First-principles data

GGA-PBEsol run on ScGaO3 (C2/c) finished: mean bond length between the Ga site and its 4 nearest neighbours = 1.889 Å
GGA-PBE run on Ga4PAs2Sb (Pm, No. 6) finished: mean bond length between the Ga site and its 4 nearest neighbours = 2.517 Å